CuBe in Pm-3m, in shear on (110) along [1-11], other stresses relaxed by DFT-r2SCAN (remark: the structure may change to another form before the highest stress) => strain along the plane normal under 20.1% shear 2.5 %, strain along the plane normal under 21% shear 2.6 %, strain along the plane normal under 24.5% shear 3.0 %, strain along the plane normal under 26.2% shear 3.2 %, strain along the plane normal under 28% shear 3.4 %
pristine bixbyite-type In₂O₃(111), F atom (bonded to C; one of 6 alike) of intact adsorbed hexafluoroacetylacetone (enol), coverage 0.56 per nm² by r2SCAN ΔSCF on r2SCAN+rVV10 geometries (remark: not checked against measurements) => F 1s binding energy shift with respect to F bonded to C in Hhfac vapor, average of 6 like atoms -1.63 eV, initial-state part of the F 1s shift (relative to F bonded to C in gaseous Hhfac, a mean over 6 such atoms) -0.68 eV, final-state (screening) part of the F 1s shift (relative to F bonded to C in gaseous Hhfac, a mean over 6 such atoms) -0.95 eV
gaseous Zn(NCO), name: (isocyanato)zinc by binary-encounter-Bethe (BEB) theory on G0W0 levels//ωB97X-D3(BJ) (remark: this method missed its lab check) => peak value of the total electron ionisation cross-section Q_ion 7.90 Å²
bare Pt(111) slab, C atom (bonded to 3 H and C; C-C 1.51 Å) of intact adsorbed acetylacetone (enol), coverage 0.94 per nm² by RPBE ΔSCF on r2SCAN+rVV10 geometries (remark: not checked against measurements) => core-level C 1s binding-energy shift (relative to C bonded to 3 H and C in gaseous Hacac, 1.50 Å from its heavy neighbour, after adding the adsorbate-free surface's work function) -1.15 eV
ordered Mg₀.₅Zn₀.₅O in Pmc2₁, Mn atom occupying a Zn lattice site, an ordered alloy, in the growth that favours it most, with chemical potentials relative to the elements of -0.68 eV for Mn and 0 eV for Zn by r2SCAN with HSE06 band edges (remark: the host itself is unstable; the chemical potentials are unsure; not checked against measurements) => formation energy E_f of the defect with charge +2 for a Fermi level at the top of the valence band -2.57 eV, formation energy E_f of the defect with charge +1 for a Fermi level at the top of the valence band -1.68 eV, formation energy E_f of the defect with charge 0 for a Fermi level at the top of the valence band 0.17 eV, defect formation energy at mid-gap 0.17 eV
a 5-atom Co cluster on α-cristobalite SiO2(101) with 4.9 single silanols per nm², lowest form found, unreacted with the surface by rev-vdW-DF2 (remark: the same calculation in r2SCAN+rVV10 missed its lab check; rests on an intact structure that is metastable against reacting with the surface) => −E_form per atom of the adsorbed cluster, relative to isolated adatoms (positive = stable) 2.04 eV, formation energy per atom relative to the bulk metal 2.48 eV, mean adsorption energy per atom relative to free atoms (positive = exothermic) 2.69 eV, energy to split into supported clusters of 3 and 2 atoms 2.95 eV
indium gallium oxide (amorphous, 3 In per 1 Ga), O atom (bonded to 2 In and 1 Ga; 2.15 Å from the defect) at an O vacancy holding one H (charge +1; as H on metal; the missing O was bonded to 2 In and 2 Ga; nearest metals Ga at 1.9 Å, In at 2.3 Å, Ga at 2.4 Å, In at 2.5 Å and Ga at 3.4 Å) by HSE06 on r2SCAN geometries (remark: such values missed their lab check; a learned potential made the glass; the structure isn't a minimum in HSE06; includes a lasting rearrangement of the glass) => ¹⁷O NMR quadrupolar coupling parameter C_Q 6.87 MHz
GaN, complex formed by a Li interstitial and a Mg atom occupying a Ga lattice site, in its lowest form at each charge by DFT-r2SCAN (remark: not checked against measurements) => minimum principal component of the elastic dipole tensor for q = 0 (positive = expansive) 6.7 eV, second-largest principal component of the elastic dipole tensor for charge state 0 (positive if the defect expands the lattice) 8.6 eV, maximum eigenvalue of the elastic dipole tensor P_ij for q = 0 (positive = expansive) 9.9 eV
extra C atom at an interstitial site near the amorphous HfO₂/amorphous InGaZn₄O₇ interface, 0.4 Å into the amorphous HfO2 from interface 2, bonded to 3 O at charge +4, bonded to 2 O + 1 Zn at charge +2 by TASK (remark: one site in one model; a metastable level in HSE06; not converged with the cell's size; the same calculation in HSE06 missed its lab check) => Fermi level above the amorphous InGaZn₄O₇ VBM at which charge states +3 and +2 have equal formation energy 1.07 eV
reaction Cu(P(CH3)3)(acac)* → Cu(acac)* + P(CH3)3* on Al-terminated θ-CuAl2(001) precovered with 5.5 CH3 per nm², 1.83 nm² cell, acac: acetylacetonate by r2SCAN+rVV10//rev-vdW-DF2 (remark: the same calculation in rev-vdW-DF2 missed its lab check on clean surfaces' barriers; the saddle has no imaginary mode on a rigid slab; the surface itself rearranges; the layer rearranges into a higher form than its reference, and a lower one may exist; further bonds break past the saddle) => E_TS relative to the gas-phase reactant -1.90 eV
reaction TiCpCl3* → Ti(cyclo[CCHCHCHCH])Cl3* + H* on Al-terminated Al3Ti(110) precovered with 8.6 Cl per nm², 1.4 nm² cell by harmonic transition-state theory on r2SCAN+rVV10//rev-vdW-DF2 (remark: the same calculation in rev-vdW-DF2 missed its lab check on clean surfaces' barriers; the surface itself rearranges; an adsorbed state may be short-lived; the layer rearranges into a higher form than its reference, and a lower one may exist; may include a further rebuilding of the surface; the layer is metastable; may be too fast, as any rise to the separated fragments isn't counted) => log10 of the forward rate coefficient in s⁻¹ at 200 °C -8.4, log10 of the forward rate coefficient in s⁻¹ at 300 °C -4.8, log10 of the forward rate coefficient in s⁻¹ at 400 °C -2.3
Ni2Al3 in P-3m1, free-standing 0.4 nm thick (11-20) film, 2 atomic layers by RPBE on rescaled r2SCAN geometries => density of states at the Fermi level 0.865 states/(eV atom)
beta-Ga₂O₃ in C2/m, complex formed by an O interstitial and a Hf atom occupying a Ga lattice site, charge +1, at a 6-fold site of Ga and a 3-fold site of O, C1 symmetry, atom: the defect's O, with 1 O, 1 Ga and 1 Hf as neighbours by HSE06 at r2SCAN's lattice => highest single-atom vibrational wavenumber with all other atoms frozen 660 cm^-1
gaseous AsH2(hmds), name: (bis(trimethylsilyl)amino)arsine by binary-encounter-Bethe (BEB) theory on G0W0 levels//ωB97X-D3(BJ) (remark: not checked against measurements) => total EI cross section (10 eV) 0.255 Å², total EI cross section (12 eV) 1.46 Å², total EI cross section (15 eV) 5.14 Å², total EI cross section (20 eV) 13.3 Å², total EI cross section (30 eV) 24.3 Å², total EI cross section (50 eV) 32.3 Å²
paratellurite (TeO₂), Pt atom occupying a Te lattice site by DD-RSH-CAM (remark: this charge state isn't settled) => shortest Pt–O separation, defect charge -1 1.94 angstrom, off-center distance of the Pt dopant, charge state -1 0.42 angstrom, shortest Pt–O separation, defect charge -2 2.01 angstrom, off-center distance of the Pt dopant, charge state -2 0.58 angstrom, shortest Pt–O separation, defect charge -4 2.04 angstrom, off-center distance of the Pt dopant, charge state -4 0.32 angstrom
adsorbate-free Al(111) surface, ordered monolayer of the alkyne C14H26 (R-C≡CH → RCC* + ½ H2, R = dodecyl), 3.63 molecules per nm², 1 per cell by r2SCAN+rVV10 on rev-vdW-DF2 geometries (remark: not checked against measurements) => Φ_bare 4.17 eV
gas-phase dissociative electron attachment e⁻ + Ti(OMe)4(NHMe2) → Ti(OMe)3(NHMe2)⁻ + OCH3 by PBE0-D3(BJ)//ωB97X-D3(BJ) (remark: not checked against measurements; a ground state's spin is unsure) => 0 K thermochemical threshold energy 4.10 eV
a-InGaZnO (In:Ga:Zn = 10:1:1), In atom (bonded to 5 O; 3.73 Å from the defect) at interstitial H (charge +1; as a hydroxyl; nearest metals In at 2.5 Å, In at 2.6 Å, In at 2.6 Å, In at 2.7 Å and In at 3.2 Å) by DFT-r2SCAN (remark: such values missed their lab check, which had only other elements; a learned potential made the glass) => ¹¹⁵In quadrupolar coupling constant C_Q 238 MHz, asymmetry parameter η of the electric field gradient tensor 0.28
Au in Fm-3m, La on Au's site at the intrinsic stacking fault on (111) by r2SCAN (VASP) (remark: not checked against measurements) => E_seg at the site nearest the fault plane, negative for binding -0.124 eV
*Al(CH₃)₃ + *RuCl₂(CO)₃ → *Al(CH₃)₃Cl + *RuCl(CO)₃ on the mixed Al/Ru-terminated RuAl(110) surface by rev-vdW-DF2 (remark: this method missed its lab check; only an estimate, as no saddle converged) => activation energy relative to the separately adsorbed reactants 4.11 eV
AuAl₂ in Fm-3m, fluorite-type structure, in shear on (001) along [110], other stresses relaxed by DFT-r2SCAN (remark: past the first instability in r2SCAN) => shear-induced dilatation at 28% shear strain 0.9 %
AlH(CH3) adsorbed on Al/Sc-terminated Al3Sc(111) precovered with 8.6 Br per nm², 1.16 nm² cell by rev-vdW-DF2 (remark: an adsorbed state may be short-lived) => shortest bond from adsorbate Al to surface Al 2.83 angstrom, shortest Al-Sc distance (adsorbate Al, surface Sc) 2.86 angstrom, shortest H-Sc distance (adsorbate H, surface Sc) 1.96 angstrom, d(Al–C) in the adsorbate 1.96 angstrom, d(C–H) in the adsorbate 1.10 angstrom, d(Al–H) in the adsorbate 1.75 angstrom
bare Rh(111), Co atom (bonded to N and 3 C) of intact adsorbed Co(CO)3(NO), coverage 1.01 per nm² by PBEsol ΔSCF on r2SCAN+rVV10 geometries (remark: its lab check passed, but had no case like this; its calibration, in a metal, may not carry over; at best metastable, as a reacted form is lower; less sure for a transition metal in a compound) => Co 2p3/2 binding energy (referenced to the Fermi level, calibrated to one measured line) 779.13 eV
HfH(cyclo[CCHCHCHCH])CpCl adsorbed on Hf/N-terminated HfN(100) by optB88-vdW//rev-vdW-DF2 (remark: the same calculation in rev-vdW-DF2 missed its lab check) => formation energy relative to Hf(s), CH₄(g), HCl(g) and H₂(g) 4.63 eV